DFT results

Compound  Space group  Case  Functional  Result
Ni$_6$Mn$_2$Co  C2/m  on the lattice of CoPd2Ni6  DFT-PBEsol  mean distance to the nearest neighbour 2.491 Å; mean distance from the Mn site to its 12 nearest neighbours 2.541 Å
NbSn2S2Se4  P3m1  +2.4% biaxial strain in the (0001) plane, other dimensions held  r²SCAN+D3(BJ)  mean distance to the nearest neighbour 2.684 Å; shortest distance from Se to its first shell of neighbours 2.732 Å; longest distance from Se to its first shell of neighbours 3.450 Å
CuTaSi  P6$_3$/mmc  on the lattice of HfCuSi  DFT-r2SCAN  mean distance to the nearest neighbour 2.477 Å; mean distance from the Ta site to its 12 nearest neighbours 2.839 Å
Sn2Pt3S5Se5  P3m1  on the lattice of Ti2Pt3S5Se5  r²SCAN+D3(BJ)  mean distance to the nearest neighbour 2.495 Å; mean distance from the Sn site to its 6 nearest neighbours 2.593 Å